Computed values

When Sc3Se2Te2 in C2/m is calculated with PBEsol, the V/N is 25 Å³/atom. We ran HSE06 on Zr2MgAl in Pmmm (on the lattice of Zr2ZnAl) and found that its electronic density of states near the Fermi level (within about 0.2 eV) is 0.561 states/eV per atom and its average band velocity magnitude at E_F is 3.677 10⁵ m/s.